DFT results

- SrAu2Zn2 [P4/nmm], (100) surface, 9.0 Å film: PET-OMat-S (machine-learned potential) specific surface energy 0.61 J m⁻²
- Co2FeSi [Fm-3m], Pt substituting for Co, 1 in 16: DFT-HSE06 density of states within about 0.4 eV of the Fermi energy 0.115 states/eV per atom, electron spin polarization in an energy window around E_F 99.57 %, total spin magnetic moment of the cell 49 μ_B, maximum local spin moment 3.373 μ_B
- monoclinic HfZrS₂Se₂ [C2/m], two-dimensional structure, 3-layer stack: r2SCAN+rVV10 VBM depth below vacuum 6.21 eV
- intermetallic V₅Mo₂, (100)-oriented film, thickness ≈ 9 Å, indexed as {332} in the underlying cubic cell, Cr substituted for the outermost V: DFT-r2SCAN workfunction 4.12 eV
- trigonal InSiO₃ [P-31m]: HISS calculated min. direct gap 5.152 eV, m_h* (harmonic average over directions) 0.607 m_e
- orthorhombic intermetallic Ba₂Ag₄InSn₃ [C222]: DFT (LDA) density of states within about 0.4 eV of the Fermi energy 0.504 states/eV per atom
- monoclinic Sb₂AsS₂ [C2/m], bismuth at the arsenic position, on 1 of 6 sublattice sites: BEEF-vdW substitutional energy 0.22 eV
- trigonal TiSn₃S₆Te₂ [P3m1], neutral tellurium self-interstitial, 36-atom supercell: rVV10 (remark: doubtful: the cells may differ in a second way, such as a distortion that only some of them made, so their differences needn't come from the stated change) density of states within about 0.4 eV of the Fermi energy 0.421 states/eV per atom
- LaPdZn [Pnma]: DFT-PBEsol bulk modulus 84 GPa
- tetragonal intermetallic Ta₃W₂Fe [P4/mmm], osmium at the iron position, on 1 of 4 sublattice sites: DFT-PBEsol substitutional energy -0.61 eV
- PdAu9Ag2 [P4/mmm], neutral Au vacancy (site 3 of 4), 24-atom cell: HSEsol density of states within about 0.4 eV of the Fermi energy 0.239 states/eV per atom
- rhombohedral yttrium scandium oxide Y₃ScO₆ [R-3]: M06-SX calculated maximum bandgap in the neighbourhood of the Fermi energy 6.361 eV, calculated gap between the highest occupied and lowest unoccupied levels 6.361 eV
- monoclinic Ga₄N₃As [Cm]: DFT-r2SCAN cell length a 12.58 Å, unit cell dimension b 3.374 Å, lattice parameter c 5.885 Å
- monoclinic IrSiTe [P2₁/c], (100) facet, slab thickness = 5.8 Å: TASK calculated energy gap 0.40 eV
- Sc₆CN₂, (100)-oriented film, about 14 Å thick, orientation given in the ordered crystal's axes, with aluminum in place of the outermost scandium: DFT-PBEsol mean nearest-neighbor separation 2.057 Å, thickness between the outermost atoms 10.86 Å, minimum distance d_min from a substitution site to any atom in the rest of the slab 1.815 Å
- tetragonal intermetallic Mg₂PdSn₂ [I4₁/amd], (001) facet, slab thickness = 14.7 Å: HISS calculated energy gap 0.00 eV
- Zr2Co2Sn [P4/mbm], (100) surface, 3.5 Å film: DFT-r2SCAN specific surface energy 1.86 J m⁻²
- hexagonal lanthanum iridium germanide LaIrGe [P6₃/mmc], (11-20) facet, slab thickness = 6.4 Å: DFT-r2SCAN density of states within about 0.2 eV of the Fermi energy 0.979 states/eV per atom
- Mn3SnGe2 [P6/mmm], Si substituting for Ge, 1 in 12: AM05 (remark: doubtful: it includes the strain energy of another functional's geometry) substitutional energy -0.37 eV
- BaMg2O3 [Immm], (100) surface, 5.3 Å film: DFT-r2SCAN specific surface energy 1.44 J m⁻²
- rhombohedral calcium magnesium telluride Ca₄MgTe₅ [R-3m], (11-20) facet, slab thickness = 4.4 Å: DFT-PBEsol E_vac − E_CBM 2.62 eV
- Pb2CdI6 [P-31m]: r2SCAN+rVV10 calculated energy gap 2.67 eV
- rhombohedral zirconium zinc nitride Zr₂ZnN [R-3m], hafnium at the zirconium position, on 1 of 14 sublattice sites: r2SCAN+rVV10 substitutional energy 0.02 eV
- SnPbGe3Si [Cm]: DFT-r2SCAN calculated energy gap 0.00 eV
- YInAl6N8 [Pm], neutral N vacancy (site 2 of 8), 32-atom cell: DFT-PBEsol calculated maximum bandgap in the neighbourhood of the Fermi energy 1.778 eV, calculated gap between the highest occupied and lowest unoccupied levels 0.000 eV
- orthorhombic intermetallic Ti₂NbAl₃ [Cmmm], indium at the aluminum position (next to 4 Al, 2 Nb and 6 Ti), on 1 of 18 sublattice sites: r2SCAN+SOC (remark: doubtful: it includes the strain energy of another functional's geometry) substitutional energy 0.57 eV
- trigonal intermetallic Ti₆AlSn [P-3m1]: DFT-HSE06 calculated energy gap 0.00 eV
- rhombohedral intermetallic Fe₄CoGa₂ [R-3m], osmium at the iron position (next to 3 Co, 7 Fe and 4 Ga), on 1 of 16 sublattice sites: SevenNet-0 (machine-learned potential) substitutional energy 0.41 eV
- hexagonal intermetallic Ta₂IrAl₃ [P6₃/mmc], neutral iridium-on-tantalum antisite, 36-atom supercell: DFT-r2SCAN mean outward relaxation of the nearest neighbours around the defect -0.004 Å, maximum displacement of a host atom from its unrelaxed position 0.054 Å
- Ba₂CdB₂O₆, (100)-oriented film, thickness ≈ 8 Å: HSE12s calculated min. direct gap 4.346 eV
- trigonal InAl₅N₃P₃ [P3m1], neutral vacancy on the phosphorus sublattice (next to 1 Al and 3 In), 48-atom supercell: DFT-r2SCAN density of states within about 0.4 eV of the Fermi energy 0.079 states/eV per atom
- tetragonal intermetallic Y₂IrIn [P4/mmm]: vdW-DF3-opt1 calculated energy gap 0.00 eV